Computed values

We ran EOM-CCSD on MgRb₂Cl₄ (I4/mmm, #139) and found that its average optical absorption energy of the F center from EOM-CCSD is 2.88 eV, its EOM-CCSD excitation energy of the lowest F-center sub-band is 2.638 eV and its energy splitting ΔE of the F center's optical absorption band in EOM-CCSD is 0.37 eV.